First-principles data

- gas-phase reaction GaMe2I → GaMeI + Me: a collision-limit estimate on PBE0-D3(BJ) (remark: not checked against measurements) log10 of the upper limit to the high-pressure-limit rate constant (s⁻¹) at 200 °C -14.4, log10 of the upper limit to the high-pressure-limit rate constant (s⁻¹) at 300 °C -8.7, log10 of the upper limit to the high-pressure-limit rate constant (s⁻¹) at 400 °C -4.6
- Al-doped SiGe (F-43m, 6.25% of Ge sites substituted, 1.5×10²¹ cm⁻³), ordered alloy, neutral dopants in a periodic supercell, undoped r2SCAN lattice parameters, without SOC: HSE06 on r²SCAN geometries (remark: this method missed its lab check) hole optical effective mass 0.352 m0, unscreened plasma frequency 2.39 eV
- CH2CH2OH(a) → CHCH2OH(a) + H(a) on the Ir(111) facet: RPBE//rev-vdW-DF2 activation energy (E_a) relative to the adsorbed reactant state 0.54 eV
- gas-phase dissociation Mg(OEt)2⁻ → Mg(OEt)⁻ + OEt: ωB97M-V//ωB97X-D3(BJ) (remark: not checked against measurements; a structure keeps a stray imaginary mode) reaction energy for dissociation at 0 K 3.03 eV
- fourth transition state in the aqueous cleavage of the Si-N bond of Si(NHSiH3)(NH2)2-NH2 (a cluster model of silicon nitride) by H3PO4, 3 further explicit waters, etchant at 1 mol/L, associative path; at this point: Si-O forms: ωB97M-V/SMD//B3LYP-D4 Si-N Wiberg bond order (bond to the leaving group) 0.49, IAO partial charge of the central Si 1.76 e, IAO charge on the leaving N -0.77 e, Wiberg bond index of the forming Si–O bond 0.07
- alpha-quartz silicon dioxide, substitutional nitrogen impurity at the oxygen site adjacent to a substitutional germanium impurity at the silicon site (N(O)–Ge(Si)), charge +1, spin 1, about C1 symmetry, nucleus: O with 2 Si at 1.58 to 1.64 Å, 2.6 Å from the atom with the most spin: HSE principal component of A(¹⁷O) with the smallest absolute value -0.20 MHz, intermediate-magnitude principal value of the ¹⁷O hyperfine tensor -1.47 MHz, ¹⁷O principal hyperfine coupling constant (largest in magnitude) -17.7 MHz, core spin-polarisation contribution to A_iso(¹⁷O) 4.89 MHz
- the gas-phase reaction Ta(OMe)5 + NH3 → Ta(NH2)(OMe)4 + MeOH: CCSD(T)//PBE0-D3(BJ) (remark: not checked against measurements; the saddle lies below the separated products; the barrier from the reactants' complex may be much higher) single-step enthalpy barrier at 298 K from separated reactants 11.4 kJ mol⁻¹
- Zr-doped wurtzite AlN with Zr on 12.5% of cation sites and charge-compensating vacancies on 4.17% of cation sites, fully relaxed, single Al40Zr6N48 SQS: DFT-LDA static dielectric constant perpendicular to c at fixed strain 9.26, ε_33^S (static) 14.13
- diamond-cubic germanium in Fd-3m, No. 227, phosphorus substitutional adjacent to an arsenic substitutional (P(Ge)–As(Ge)), lowest-energy configuration for each charge state: HSE (remark: the pair may not be bound) ε(+1/0) − E_VBM at ΔV/V = -1.5% (hydrostatic) 0.337 eV, ε(+1/0) − E_VBM at ΔV/V = +1.5% (hydrostatic) 0.351 eV, charge transition level ε(+1/0) relative to the VBM at -2% biaxial strain in the (001) plane, most favorable defect orientation 0.232 eV, charge transition level ε(+1/0) relative to the VBM at +2% biaxial strain in the (001) plane, most favorable defect orientation 0.177 eV, defect level E(+1/0) − E_v in the most stable orientation, uniaxially stressed along [110] to -1% strain 0.272 eV, defect level E(+1/0) − E_v in the most stable orientation, uniaxially stressed along [110] to +1% strain 0.306 eV
- amorphous gallium zinc oxide with an atomic Ga:Zn ratio of 1:2, O atom (bonded to 1 Ga and 2 Zn; 2.75 Å from the defect) at an O vacancy (charge 0; the missing O was bonded to 4 Zn; nearest metals Zn at 1.5 Å, Zn at 1.5 Å, Zn at 1.8 Å, Ga at 2.9 Å and Zn at 3.0 Å): LAK on r²SCAN geometries (remark: such values missed their lab check; a learned potential made the glass) oxygen-17 quadrupolar coupling C_Q 4.60 MHz
- gaseous PdCp2: PBE0-D3(BJ) (remark: a ground state's spin is unsure) E(S=0) − E(S=1) 6.9 kJ mol⁻¹
- β-silicon nitride, native silicon interstitial (Si(i)), charge +2, atom: N with 4 Si at 1.79 to 2.06 Å, 2.1 Å from the defect: HSE06 ΔSCF on r²SCAN geometries (remark: such values missed their lab check) N 1s BE shift referenced to the same crystallographic site in the pristine host 2.08 eV, ΔE_B(N 1s) relative to the perfect-crystal N site average 2.18 eV
- CdTe (cadmium telluride) in F-43m, No. 216, sheared along [1-10] on (111), cell otherwise free to relax: r²SCAN d(Cd–Te) of the most stretched bond at shear strain γ = 17.5% 2.859 Å, d(Cd–Te) of the most stretched bond at shear strain γ = 21% 2.867 Å, d(Cd–Te) of the most stretched bond at shear strain γ = 24.5% 2.877 Å, d(Cd–Te) of the most stretched bond at shear strain γ = 28% 2.887 Å, d(Cd–Te) of the most stretched bond at shear strain γ = 31.5% 2.898 Å, d(Cd–Te) of the most stretched bond at shear strain γ = 35% 2.911 Å
- the gas-phase reaction Zr(tBu)(OMe)3 → Zr(OMe)3 + tBu: ωB97M(2)//PBE0-D3(BJ) (remark: not checked against measurements) bond dissociation energy at 298 K (as an enthalpy) 253.3 kJ mol⁻¹
- Al3Ti (titanium trialuminide) in I4/mmm, No. 139, substitutional silicon impurity at the aluminum site (Si(Al)), Al 2b site, D0_22 structure: LAK + defect scattering theory (remark: not checked against measurements) orientationally averaged specific residual resistivity (dilute limit) 1.99 μΩ cm per at.%
- amorphous indium gallium oxide with an atomic In:Ga ratio of 1:5, Ga atom (neighbours O at 1.89, 1.92, 2.01 and 2.08 Å; H at 1.53 Å; nearest metal Ga at 2.77 Å; 1.53 Å from the defect) at an O vacancy holding two H (charge 0; as two H on metals; the missing O was bonded to 3 Ga; nearest metals Ga at 2.0 Å, Ga at 2.0 Å, Ga at 2.5 Å, Ga at 3.2 Å and Ga at 3.6 Å): HSE06 ΔSCF on r²SCAN geometries (remark: not checked against measurements; a learned potential made the glass) ΔE_B(Ga 2p) with respect to the pristine-film Ga average -0.68 eV
- non-crystalline InGaZnO4 formed by cooling at 3 kelvin per picosecond, Ga atom (bonded to 4 O at 1.81 to 1.93 Å), defect-free, melt-quenched sample 2: LAK on r²SCAN geometries (remark: such values missed their lab check; a learned potential made the glass) ⁷¹Ga quadrupole coupling C_Q (eQV_zz/h) -16.6 MHz
- double Sc-for-Ga substitution, as a pair, at the (10-10)-plane 180° domain wall in wurtzite GaN, zigzag 180° wall of IDB* type, supercell charge 0, defect coordinates (0.333, 0.667, 0), (-0.667, -0.333, 0) in the cell of the non-polar parent, A = 99 Å² per defect: r²SCAN+rVV10 smallest Sc bond length, most stable domain-wall configuration 2.04 Å, AIM charge of Sc (Bader partitioning) at its optimal site at the domain wall 1.89 e, d_min(Sc) in the preferred domain 2.04 Å, q_Bader(Sc) in the preferred domain 1.89 e
- the gas-phase dissociative ionization e⁻ + Ni(O)H → NiO⁺ + H + 2 e⁻: CCSD(T)//ωB97X-D3(BJ) (remark: not checked against measurements; a ground state's spin is unsure) minimum energy thermochemically required for the reaction at 0 K 10.99 eV
- Si2N2O (disilicon dinitride oxide) in Cmc21, No. 36, nitrogen vacancy (V(N)), charge +2, spin 1/2, about C1 symmetry, nucleus: O with 2 Si at 1.59 to 1.65 Å, 1.59 Å from the atom with the most spin: HSE (remark: this charge is never the stable one) p-orbital spin population in the atom's PAW sphere 0.034 electrons
- 3-atom Rh cluster on the Ti(0001) surface, most stable cluster geometry obtained, surface reaction not included: GGA-PBEsol (remark: the same calculation in r2SCAN+rVV10 missed its lab check; includes a change of the slab's own moment; the program warned about an electronic state; the slab's magnetism may be an artefact) binding energy per atom relative to isolated adatoms (positive = bound) -0.04 eV, adatom detachment energy (one atom, final state an isolated adatom) -0.02 eV, excess energy per atom relative to the bulk metal -0.94 eV, energy released per atom on forming the adsorbed cluster from free gas-phase atoms (positive if exothermic) 7.61 eV
- BN (boron nitride) in P63/mmc, No. 194, layered hexagonal structure: rev-vdW-DF2 unit-cell parameter a 2.511 Å, c-axis lattice parameter 6.542 Å
- bare AlN(10-10) surface, Si atom (in C4H13N2Si; bonded to H and 2 N, and to N of the surface) of reacted SiH(NMe2)3 (split into C4H13N2Si (on Al and N) and C2H6N (on Al)), θ = 1.08 nm⁻²: r²SCAN+rVV10 (remark: other products may be lower) silicon–hydrogen bond length 1.47 Å, minimum bond distance r_min(Si–N) 1.72 Å, Si-N bond length (max) 1.93 Å, silicon–nitrogen bond distance to the surface 1.75 Å, height z (z = 0 at the top heavy atom of the adsorbate-free surface) 1.8 Å
- Nb (niobium metal) in Im-3m, No. 229, dissolved Cu: PBEsol on r²SCAN geometries (remark: the same calculation in r2SCAN missed its lab check on differences between solutes) equilibrium vacancy-mechanism diffusion activation energy Q, measured from its lowest-energy site 3.62 eV